Crystal	Symmetry	Case	Functional	Remark	Result
Tl3ClBr2	Immm	(100)-oriented surface, 11.5-Å-thick slab	r2SCAN+rVV10	-	ionization energy 5.42 eV
vanadium telluride VTe5	-	two-dimensional (2D) nanosheet	HSE	-	density of states within about 0.4 eV of the Fermi level 0.237 states/eV per atom; spin polarisation near the Fermi level 53.55 %; largest spin moment on one atom 1.818 μB
CoNi3Cu2 intermetallic	P4mm	(110)-oriented surface, 3.5-Å-thick slab	LDA+SOC	-	density of states within about 0.2 eV of the Fermi level 1.435 states/eV per atom; largest spin moment on one atom 1.776 μB; largest orbital moment on one atom, in size 0.113 μB
Nb2Co7	C2/m	(001) surface, 5.8 Å film	HSE03	-	density of states within about 0.2 eV of the Fermi level 0.593 states/eV per atom; spin polarisation near the Fermi level 3.83 %; largest spin moment on one atom 2.119 μB
TiNi2Cu intermetallic	P4/mmm	-	GGA-PBEsol	-	energy of formation -0.31 eV/atom
scandium nickel boride ScNi2B	P3212	Cu_Ni defect, 1 out of 18	r²SCAN	-	lattice constant a 4.850 Å; lattice constant c 7.124 Å; mean distance from the doped site to its 2 nearest neighbours 1.987 Å; change in volume per atom 0.440 %
K2WO3S	P-1	P_S defect, 1 out of 4	r²SCAN	-	substitution energy 2.97 eV
Zr3GeO8	I-42m	Be_Ge defect, 1 out of 4	r²SCAN	-	net spin moment of the cell 2 μB; largest spin moment on one atom 0.428 μB
V4C2PS	P-6m2	(11-20)-oriented surface, 7.6-Å-thick slab	r²SCAN	-	computed band gap 0.00 eV
In6Ga2Bi intermetallic	C2/m	-	OFR2	doubtful: it includes the strain energy of another functional's geometry	energy of formation 0.07 eV/atom
chalcopyrite InGaSb2	-	(110)-oriented surface, 8.9-Å-thick slab	HSE03	-	ionization energy 4.80 eV
indium tin molybdenum oxide In2SnMoO8	Cmmm	(010)-oriented surface, 10.4-Å-thick slab	SCAN+rVV10	-	electron affinity 5.92 eV
LaTaGe	-	(100) film, about 8 Å thick (on the ordered crystal's own axes), with Ce for the outermost La	GGA-PBEsol	-	work function 3.50 eV
hR24-WB3	R-3m	(10-10) surface, 7.5 Å film	HSE	-	density of states within about 0.2 eV of the Fermi level 0.224 states/eV per atom
scandium indium nitride Sc2InN	Cmcm	(001)-oriented surface, 9.0-Å-thick slab	PET-OMAD-S (machine-learned potential)	-	surface energy 1.07 J/m2
Hf3Ti2C2N3	R-3m	neutral V_C defect, pure-element reservoirs, 40-atom supercell	r²SCAN	-	defect formation energy 1.68 eV
GeTiTe3	-	two-dimensional (2D) nanosheet	GGA-PBEsol	-	density of states within about 0.4 eV of the Fermi level 0.628 states/eV per atom; spin polarisation near the Fermi level 15.72 %; largest spin moment on one atom 0.190 μB
yttrium scandium oxide Y3ScO6	R-3	La_Y defect, 1 out of 12	B3LYP	-	computed widest gap near the Fermi level 6.397 eV; computed gap between filled and empty levels 6.397 eV
tin mercury selenide Sn5HgSe6	C2/m	neutral V_Sn defect (site 3 of 3), pure-element reservoirs, 36-atom supercell	GAM	doubtful: it includes the strain energy of another functional's geometry	defect formation energy 0.16 eV
Zr2NbRh intermetallic	P4/mmm	(110)-oriented surface, 11.6-Å-thick slab	r2SCAN+SOC	-	surface energy 1.92 J/m2
rhodium zinc boride Rh2ZnB	Cmcm	-	optPBE-vdW	-	computed band gap 0.00 eV
BaGd2PdO5	P4/mbm	K substituting for Ba, 1 in 4	GGA-PBEsol	-	lattice constant a 6.560 Å; lattice constant c 5.815 Å; mean distance from the doped site to its 14 nearest neighbours 3.072 Å; change in volume per atom -0.113 %
Ti5SeS3	Cm	-	PET-OMAD-S (machine-learned potential)	-	energy of formation -1.35 eV/atom
PdAu3Ag5Sn3 intermetallic	P3m1	Pt_Pd defect, 1 out of 4	r2SCAN+SOC	-	density of states within about 0.4 eV of the Fermi level 0.327 states/eV per atom
titanium vanadium tungsten silicide TiVWSi6	P2	-	r²SCAN	-	lattice constant a 4.619 Å; lattice constant b 6.412 Å; lattice constant c 4.639 Å
Pb8S4SeTe3	P-1	neutral Se_Pb defect (site 1 of 4), simulation box of 32 atoms	HSE	-	computed widest gap near the Fermi level 0.830 eV; computed gap between filled and empty levels 0.830 eV
Ag2AuSn intermetallic	P4/mmm	neutral V_Sn defect, pure-element reservoirs, 32-atom supercell	rev-vdW-DF2	doubtful: it includes the strain energy of another functional's geometry	defect formation energy 0.57 eV
MgZn2S2Te	Imm2	(100) surface, 6.0 Å film	GGA-PBEsol	-	electron affinity 3.57 eV
TaTiVSnS8	P2/m	-	rev-vdW-DF2	-	density of states within about 0.4 eV of the Fermi level 0.388 states/eV per atom; spin polarisation near the Fermi level 39.17 %; largest spin moment on one atom 1.338 μB; energy of mixing from TaV2SnS8 and TaTi2SnS8 in the P2/m structure 4.669 meV/atom
Cu2ZnGaTe4	I-42m	-	r²SCAN	-	lattice constant a 5.955 Å; lattice constant c 12.16 Å
Ag2ZnSnS3Te	P1	-	PBEsol+U	-	computed gap between filled and empty levels 0.000 eV
iron indium gallium boride Fe6InGaB	P-6	-	PET-OMat-S (machine-learned potential)	-	energy of formation -0.03 eV/atom